Crystal, System, Method, Remark, r(Si_attacked–S_molecule) [angstrom]
organosilica glass (SiCOH) with Si:CH3 = 3:1 (model composition Si30C10O55H30), "reaction Si-CH3 + H2S → Si-SH + CH4 of one molecule with one Si-CH3 bond, one representative 1.84 Å Si–C bond, first shell of attacked Si: 3 O + 1 C, of leaving C: 3 H + 1 Si at 107°, 113° and 114° from the bond, values for the reacted structure", r2SCAN+rVV10, the glass is a bond-switching model, 2.11